Calculated properties

SCAN run on In₂B₂P₃As in P3m1 finished: calculated VBM–CBM gap = 0.00 eV
HSE06+D3(BJ) run on Pt₃SnZrSe₁₀ in P3m1, biaxial ε∥ = -0.8%, (0001) plane finished: calculated VBM–CBM gap = 0.00 eV
r2SCANh run on C₆H₅FN₂ in P1̄ finished: calculated VBM–CBM gap = 4.47 eV
GW (G0W0@PBEsol) run on β-gallium nitride, -2.4% strain along [110], no Poisson relaxation finished: calculated VBM–CBM gap = 2.99 eV [experiment: unstrained GaN (zincblende, F-43m): band gap = 3.23 eV (298 K)]
HSE run on Zn₅Cd₃S₆Te₂ in P3m1 finished: calculated VBM–CBM gap = 1.18 eV
HSE run on Li3Sn in Fm-3m finished: calculated VBM–CBM gap = 0.00 eV
GGA-PBEsol run on Ni₄Zr₃Ti in Pmmm finished: calculated VBM–CBM gap = 0.00 eV
HSE06+D3(BJ) run on P₄Se₂S₃ in C2/c finished: calculated VBM–CBM gap = 1.28 eV
GGA-PBEsol run on Co₆TiSi₅ in Cmmm finished: calculated VBM–CBM gap = 0.00 eV
HSE run on AgYBaSe₃ in Cmcm finished: calculated VBM–CBM gap = 2.14 eV
evGW0@r2SCAN run on Fe3AlInSi3 in P-1, +2% biaxial strain in the (001) plane, other dimensions held (remark: doubtful) finished: calculated VBM–CBM gap = 0.78 eV
vdW-DF run on Cu₂AgSc₂ in I4/mmm finished: calculated VBM–CBM gap = 0.00 eV
HSE run on SrBaGeAs₂ in P2₁, biaxial ε∥ = +1.5%, (001) plane finished: calculated VBM–CBM gap = 1.01 eV
B3PW91 run on HfNAt in Pmmn finished: calculated VBM–CBM gap = 2.27 eV
r²SCAN run on Al₃GaInP₅ in R3m, (0001) biaxial strain, ε∥ = +3.6%, ε⊥ = 0 finished: calculated VBM–CBM gap = 1.42 eV
HISS run on C₄H₁₀N₂O₄ in Pccn, biaxial ε∥ = -1%, (010) plane finished: calculated VBM–CBM gap = 7.96 eV